First-principles data

Calculations on a 2D sheet of Mn2VSbTe5 (in-plane strain: +3%, biaxial) with PBE yield a total magnetic moment per atom of 1.29 μB per atom.